First-principles data

Cu$_7$Ge (Fm$\bar{3}$m, #225), neutral Ge monovacancy (V$_{Ge}$), cell size N$_{atoms}$ = 32; r2SCAN; mean outward shift of the defect site's first shell of neighbours: -0.055 Å; largest shift of a host atom: 0.055 Å
Ga$_3$Al$_3$P$_4$As$_2$ (Cm, #8), neutral Al monovacancy (V$_{Al}$) (next to 4 P), cell size N$_{atoms}$ = 36; r2SCAN; mean outward shift of the defect site's first shell of neighbours: 0.014 Å; largest shift of a host atom: 0.112 Å